Computed values

[LDA] orthorhombic ordered Ge0.5Si2.5C (space group Pmm2): formation enthalpy = 0.22 eV/atom
[HSE06] trigonal TaVCSi (space group P-3m1) (remark: doubtful: it includes the strain energy of another functional's geometry): formation enthalpy = -0.62 eV/atom